{"compound": "SrSc4S6", "space_group": "Cmcm", "method": "DFT-r2SCAN", "wavelength (dip in reflectance) [nm]": 680, "reflectance (dip in reflectance) [%]": 9}
{"compound": "orthorhombic PrSeTe₂", "space_group": "Cmcm", "method": "r2SCAN+rVV10", "shear modulus [GPa]": 26.1, "Young's modulus [GPa]": 66.2, "Poisson ratio": 0.27, "density [g/cm³]": 6.70, "hydrostatic bulk modulus [GPa]": 41.7, "universal anisotropy index": 2.3}
{"compound": "tetragonal H₅La₂", "space_group": "I4₁/amd", "method": "DFT-r2SCAN", "elastic constant (C11) [GPa]": 98.3, "elastic constant (C12) [GPa]": 58.1, "elastic constant (C13) [GPa]": 59.1, "elastic constant (C33) [GPa]": 106, "elastic constant (C44) [GPa]": 67.0, "elastic constant (C66) [GPa]": 66.8}
{"compound": "monoclinic Al₃Au₂Y", "space_group": "C2/m", "method": "DFT-r2SCAN", "states at the Fermi level per eV per atom of its element (Y 4d)": 0.65, "states at the Fermi level per eV per atom of its element (Au 5d)": 0.067, "states at the Fermi level per eV per atom of its element (Al 3p)": 0.24}
{"compound": "cubic CaCl₁₂Cs₄Mn₃", "space_group": "Im-3m", "method": "r2SCAN+U+rVV10", "nearest neighbours (Mn–Cl) [Å]": 2.49, "nearest neighbours (Ca–Cl) [Å]": 2.67, "nearest neighbours (Cs–Cl) [Å]": 3.65}
{"compound": "trigonal Al₁₂Ca₂Cu₇", "space_group": "P-3", "method": "DFT-r2SCAN", "mean Bader basin volume (Ca) [Å³]": 13.6, "mean Bader basin volume (Cu) [Å³]": 26.0, "mean Bader basin volume (Al) [Å³]": 10.9}
{"compound": "Fr2ZnTiS4", "space_group": "Fddd", "method": "r2SCAN+rVV10", "field gradient Vzz (Ti) [×10²¹ V/m²]": 0.45, "field gradient's asymmetry (Ti)": 0.06, "quadrupole coupling size (Ti) [MHz]": 2.69, "highest NQR line (Ti) [MHz]": 0.576, "field gradient Vzz (S) [×10²¹ V/m²]": 5.42, "field gradient's asymmetry (S)": 0.11}
{"compound": "hexagonal AuCaIn", "space_group": "P-62m", "method": "DFT-r2SCAN", "nearest neighbours (Au–In) [Å]": 2.86, "nearest neighbours (Ca–Au) [Å]": 3.12}
{"compound": "monoclinic In₂Mg₃Sr₂", "space_group": "C2/m", "method": "DFT-r2SCAN", "mean Bader charge (Sr) [e]": 1.28, "mean Bader charge (Mg) [e]": 0.84, "mean Bader charge (In) [e]": -2.53}
{"compound": "Cs3KAs2O5", "space_group": "Cm", "method": "DFT-r2SCAN", "distance to the next valence band [eV]": 0.73}
{"compound": "trigonal MoTaW", "space_group": "P3m1", "method": "DFT-r2SCAN", "width of hyperbolic range [eV]": 0.00, "mean interband ε2 from 800 to 2500 nm": 38}
{"compound": "monoclinic Cr₂Se₆Tl₂V", "space_group": "C2/m", "method": "DFT-r2SCAN", "field gradient Vzz (V) [×10²¹ V/m²]": -6.84, "field gradient's asymmetry (V)": 0.14, "quadrupole coupling size (V) [MHz]": 8.60, "highest NQR line (V) [MHz]": 1.84}
{"compound": "monoclinic Ni₂PdPtV", "space_group": "P2₁/m", "method": "DFT-r2SCAN", "reflectance (450 nm) [%]": 69, "reflectance (550 nm) [%]": 70, "reflectance (633 nm) [%]": 69, "reflectance (650 nm) [%]": 69}
{"compound": "monoclinic NiSb₂F₈·6H₂O", "space_group": "P2₁/c", "system": "121Sb Mössbauer spectrum", "method": "r2SCAN+rVV10", "isomer shift against InSb (Sb) [mm/s]": -6.47, "quadrupole coupling (Sb) [mm/s]": 15.65, "field gradient Vzz (Sb) [×10²¹ V/m²]": -35.7, "field gradient's asymmetry (Sb)": 0.05}
{"compound": "trigonal N₂SeTh₂", "space_group": "P-3m1", "method": "r2SCAN + SOC", "valence spin splitting [meV]": 0.00, "valence spin splitting coefficient α [eV Å]": 0.00, "conduction spin splitting [meV]": 0.00, "conduction spin splitting coefficient α [eV Å]": 0.00}
{"compound": "tetragonal Cu₂Ni₅Ta", "space_group": "I4/mmm", "method": "DFT-r2SCAN", "volume [Å³ per atom]": 11.5}
{"compound": "Li3AgHg", "space_group": "C2/c", "method": "DFT-r2SCAN", "mean Bader basin volume (Li) [Å³]": 3.8, "mean Bader basin volume (Ag) [Å³]": 34.0, "mean Bader basin volume (Hg) [Å³]": 38.4}
{"compound": "FeCrTe4", "space_group": "P2/m", "method": "r2SCAN+rVV10", "sizes of spin moments (with spin-orbit coupling, Fe) [μB]": 2.50, "sizes of spin moments (with spin-orbit coupling, Cr) [μB]": 3.07}
{"compound": "monoclinic PaRb₂Sc₂Te₆", "space_group": "C2/m", "method": "r2SCAN+rVV10 shifted to the HSE06 gap", "calculated onset above band gap [eV]": 0.38, "onset of direct absorption at 10 per μm [eV]": 3.44, "direct absorption at 589 nm [per μm]": 1.7, "efficiency of an ideal solar cell 0.5 μm thick by direct absorption [%]": 11.9}
{"compound": "orthorhombic MoO₆Sr₂V", "space_group": "Cmme", "method": "r2SCAN+U", "energy above hull [meV/atom]": 19, "density [g/cm³]": 5.70}
{"compound": "triclinic Na₃P₃O₉·6H₂O", "space_group": "P-1", "method": "r2SCAN+rVV10", "volume [Å³ per atom]": 10.2}
{"compound": "Y4PtS2", "space_group": "Cmcm", "method": "DFT-r2SCAN", "shear modulus [GPa]": 44.5, "Young's modulus [GPa]": 113, "Poisson ratio": 0.27, "density [g/cm³]": 6.12, "hydrostatic bulk modulus [GPa]": 82.1, "universal anisotropy index": 0.27}
{"compound": "monoclinic F₆Sn₂Sr", "space_group": "C2/c", "method": "DFT-r2SCAN", "electrons per atom (filled shells, Sn 5s)": 1.6, "band centre from the valence band top (filled shells, Sn 5s) [eV]": -3.29, "electrons per atom (filled shells, Sn 5p)": 0.9, "band centre from the valence band top (filled shells, Sn 5p) [eV]": -3.20, "electrons per atom (filled shells, F 2p)": 5.7, "band centre from the valence band top (filled shells, F 2p) [eV]": -3.85}
{"compound": "tetragonal AuNb₂Sn", "space_group": "P4/mmm", "method": "DFT-r2SCAN", "volume [Å³ per atom]": 18.4}